Within DFT (PBEsol), a sheet of HfVS4 is found to have a density of states within about 0.2 eV of the Fermi level of 0.466 states/eV per atom, a spin polarisation near the Fermi level of 77.49 % and a largest spin moment on one atom of 0.976 μB. Within PW91, a free-standing 2D crystal of nickel monoxide is found to have a density of states within about 0.2 eV of the Fermi level of 0.659 states/eV per atom, a spin polarisation near the Fermi level of -45.50 % and a largest spin moment on one atom of 0.939 μB. Within MS2, monoclinic NiPtTa2Si4 [#6] is found to have a density of states within about 0.2 eV of the Fermi level of 0.492 states/eV per atom. Within DFT (PBE), Ta2NbSi6 [C222] (-0.8% biaxial strain in the (100) plane) is found to have a density of states within about 0.2 eV of the Fermi level of 0.362 states/eV per atom, an energy relative to the unstrained cell of 2.887 meV/atom and a mean in-plane stress, positive in tension of -3.850 GPa. A free-standing 2D crystal of HfVS2Se2 (+2% uniaxial strain along a shortest lattice vector, other dimensions held) was studied in DFT (PBEsol), where its density of states within about 0.2 eV of the Fermi level equals 0.512 states/eV per atom, its spin polarisation near the Fermi level equals 82.09 %, its largest spin moment on one atom equals 1.078 μB, its energy relative to the unstrained cell equals 2.876 meV/atom and its uniaxial stress, positive in tension equals 1.396 N/m. InGaNSb [R3m] was studied in DFT (PBEsol), where its density of states within about 0.2 eV of the Fermi level equals 0.214 states/eV per atom. Within AM05, tetragonal CuSiSb2 [#123] is found to have a density of states within about 0.2 eV of the Fermi level of 0.498 states/eV per atom. cubic Si4GeC3 [#215] was studied in DFT (LDA) (remark: doubtful), where its density of states within about 0.2 eV of the Fermi level equals 0.113 states/eV per atom. Within WC, cubic TlAu2Y [#225] (at 0.5 GPa) is found to have a density of states within about 0.2 eV of the Fermi level of 0.448 states/eV per atom and a mean Fermi velocity of 8.497 10⁵ m/s. hexagonal CaNa4CS [#187] (+1.5% shear strain between [11-20] and [0001]) was studied in DFT (PBE) (remark: doubtful), where its density of states within about 0.2 eV of the Fermi level equals 0.122 states/eV per atom. Within optB88-vdW, cubic Y4PTe3 [#221] (remark: doubtful) is found to have a density of states within about 0.2 eV of the Fermi level of 0.553 states/eV per atom. rhombohedral titanium(III) oxyfluoride [#166] (-1% biaxial strain in the (0001) plane) was studied in DFT (PBEsol), where its density of states within about 0.2 eV of the Fermi level equals 0.723 states/eV per atom, its spin polarisation near the Fermi level equals 96.42 %, its largest spin moment on one atom equals 0.905 μB, its energy relative to the unstrained cell equals 1.535 meV/atom and its mean in-plane stress, positive in tension equals -2.249 GPa. tetragonal Al2InScAs4 [#123] was studied in RPBE, where its density of states within about 0.2 eV of the Fermi level equals 0.313 states/eV per atom. fcc metallic rhodium (at 6 GPa) was studied in DFT (PBE), where its density of states within about 0.2 eV of the Fermi level equals 1.239 states/eV per atom and its mean Fermi velocity equals 6.349 10⁵ m/s. tetragonal MnCrTl2Cl6 [#123] (-3% uniaxial strain along [100]) was studied in RPBE, where its density of states within about 0.2 eV of the Fermi level equals 0.097 states/eV per atom, its spin polarisation near the Fermi level equals 97.51 % and its largest spin moment on one atom equals 4.439 μB. Hf3TiN4 [Pmm2] (-1.5% uniaxial strain along [001]) was studied in DFT (PBE) (remark: doubtful), where its density of states within about 0.2 eV of the Fermi level equals 0.297 states/eV per atom. Within DFT (LDA), hexagonal ordered Ta0.5Nb0.5C [#187] is found to have a density of states within about 0.2 eV of the Fermi level of 0.432 states/eV per atom and a mean Fermi velocity of 6.131 10⁵ m/s. A free-standing 2D crystal of NbTaPdSe6 was studied in DFT (PBE), where its density of states within about 0.2 eV of the Fermi level equals 0.163 states/eV per atom. Within PBE+D3(BJ), orthorhombic copper dioxide [#63] is found to have a density of states within about 0.2 eV of the Fermi level of 0.774 states/eV per atom. Within LAK, orthorhombic Fe2Mn [#69] (+3% shear strain between [001] and [100]) is found to have a density of states within about 0.2 eV of the Fermi level of 0.734 states/eV per atom, a mean Fermi velocity of 3.944 10⁵ m/s, a spin polarisation near the Fermi level of -55.32 % and a largest spin moment on one atom of 3.221 μB. hexagonal CrTa2CN2 [#187] (on the lattice of Ta2WCN2) was studied in DFT (PBEsol) (remark: doubtful), where its density of states within about 0.2 eV of the Fermi level equals 0.498 states/eV per atom, its Drude plasma energy (mean over directions) equals 1.730 eV, its Drude plasma energy (in the basal plane) equals 2.020 eV, its Drude plasma energy (along c) equals 0.903 eV, its resistivity times mean free path, ρλ (mean over directions) equals 28.35 10⁻¹⁶ Ω m² and its resistivity times mean free path, ρλ (in the basal plane) equals 21.86 10⁻¹⁶ Ω m². orthorhombic PtIrGeSi [#31] was studied in LAK, where its density of states within about 0.2 eV of the Fermi level equals 0.126 states/eV per atom. Within WC, hexagonal Cu4Hf3Ge2 [#189] is found to have a density of states within about 0.2 eV of the Fermi level of 0.324 states/eV per atom. Within DFT (PBEsol), orthorhombic Nb2Ta2C2TeS [#25] is found to have a density of states within about 0.2 eV of the Fermi level of 0.382 states/eV per atom.